First-principles data

According to r2SCAN+rVV10, Ba2MnSe3 (barium manganese selenide) [#62] has a free path beyond which half of the heat is carried at 300 K by the Boltzmann equation in r2SCAN of 22.3 nm and a share of the heat-carrying phonons' scattering that is by four-phonon collisions at 300 K by the Boltzmann equation in r2SCAN of 7.0 %.